First-principles data

Ni1 Si1 in Pnma, self-supporting film (orientation (001), thickness 0.56 nm), 8 atomic layers, both faces Si-terminated and cut 0.59 Å above the next Ni layer | RPBE on rescaled r2SCAN geometries (remark: a slightly lower magnetic state may exist) | electronic density of states at the Fermi energy, N(EF) 0.587 states/(eV atom)
V_O filled by one H in amorphous Ga-Zn-O, Ga:Zn = 1:1, charge +1, with H bonded to Zn at 1.68 Å, Zn at 1.75 Å, and 2.79 Å from the nearest O | r2SCAN meta-GGA (remark: a learned potential made the glass; this method's wavenumbers just missed their lab check) | ω_max of H (harmonic) 1438 cm-1 | Bader atomic charge of H -0.44 e
amorphous Ta₂O₅ with 4.7 OH/nm², reaction O-H* + TaCl5 → O-TaCl4* + HCl (first ligand exchange), 1.27 nm² cell | HSE06-D3(BJ)//r2SCAN+rVV10 (remark: r2SCAN+rVV10 missed its lab check on barriers; one patch of a glass that a learned potential made; other bonds change too) | barrier height referenced to the adsorbed state 0.54 eV | saddle-point energy relative to the separated reactants -2.23 eV | reverse barrier from an intermediate 0.11 eV | maximum uphill energy along the full pathway through desorption, from any state to any later one 1.02 eV
the reaction CHCHCCHCHCHC* → CCHCHCHC* + C2H2* on Rh(111) | r2SCAN+rVV10//rev-vdW-DF2 (remark: the same calculation in rev-vdW-DF2 missed its lab check; the slab's lower magnetic state isn't used) | transition-state energy relative to the adsorbed reactant 1.16 eV
amorphous Al₂O₃ with 7.2 F/nm², reaction Al(acac)* + F* + Hacac(g) → Al(acac)2* + HF(g) at a top Al atom (originally bonded to 2 O and 2 F), 1.11 nm² cell | HSE06-D3(BJ)//r2SCAN+rVV10 (remark: not checked against measurements; crowded by its periodic images; one patch of a glass that a learned potential made; the surface is metastable, as it has a lower form) | reaction energy of the ligand's uptake -0.16 eV
additional Sb atom in carbon-doped oxide (SiCOH) with one methyl per Si atom, charge 0, mean over cells' lowest sites | DD-PBE0 on r2SCAN geometries (remark: not checked against measurements; the glass is a bond-switching model) | E_sol vs. isolated Sb atom -0.11 eV
Pt3 Tl2 in P6₃/mmc, r2SCAN structure | LAK + Boltzmann transport with a constant relaxation time (remark: the same calculation in r2SCAN missed its lab check on Hall coefficients for a constant mean free path; the mean Hall coefficient's sign depends on the scattering that is assumed) | low-field ordinary Hall constant at 295 K for a field applied along the a direction (positive if hole-like) -3.84 ×10⁻¹⁰ m³/C | low-field ordinary Hall coefficient RH at 295 K for B ∥ c 58.4 ×10⁻¹⁰ m³/C | direction-averaged initial slope dρ_H/dB of the ordinary Hall resistivity at 295 K (negative if electron-like) 16.9 ×10⁻¹⁰ m³/C
Ir7 Sc4 Si6 in Im-3m, r2SCAN structure | r2SCAN with spin–orbit coupling + Boltzmann transport with a constant mean free path (remark: the same calculation in r2SCAN missed its lab check; the mean Hall coefficient's sign depends on the scattering that is assumed) | low-field ordinary Hall constant at 295 K (positive if hole-like) -0.184 ×10⁻¹⁰ m³/C
Ru(0001) with one hcp-bound O atom per four top-layer Ru atoms (2×2 periodicity), Cl atom (in C3H7ClSi; bonded to Si, and to Ru of the surface) of reacted Si(nPr)Cl3 (split into C3H7ClSi (on O and Ru) and 2 × Cl (on Ru)), coverage 0.99 per nm² | RPBE ΔSCF on r2SCAN+rVV10 geometries (remark: not checked against measurements; other products may be lower) | core-level Cl 2p3/2 binding-energy shift (relative to Cl bonded to Si in gaseous Si(nPr)Cl3, after adding the adsorbate-free surface's work function) -2.27 eV
gas-phase dissociative ionization e⁻ + TiF4(NHMe2) → TiF4 + HNMe2⁺ + 2 e⁻ | ωB97M-V//ωB97X-D3(BJ) (remark: not checked against measurements) | reaction threshold energy from thermochemistry at 0 K 9.14 eV
brookite TiO2 with 2 Nd for Ti and 1 O vacancy in 16 formula units, lowest arrangement found, stress-free, space group P1 | r2SCAN+rVV10 (remark: not checked against measurements; the brookite cell is partly reconstructed; the brookite cell's phonons weren't tested) | average distance from Ti to its bonded neighbors 1.929 angstrom | effective coordination number of Ti 5.3 | average distance from Nd to its bonded neighbors 2.369 angstrom | effective coordination number of Nd 6.5
wurtzite AlN, vacancy on the nitrogen sublattice next to substitutional carbon on the nitrogen site, in its lowest form at each charge | r2SCAN meta-GGA (remark: not checked against measurements) | minimum principal component of the elastic dipole tensor, charge state +1, Fermi level at the valence band maximum (positive for expansion) 6.7 eV | elastic dipole P_mid (intermediate eigenvalue, positive for outward expansion of the crystal), charge +1, EF = VBM 6.8 eV | P1 in the +1 charge state for EF = Ev (elastic dipole principal values ordered P1 ≥ P2 ≥ P3, positive for dilatation of the crystal) 11.0 eV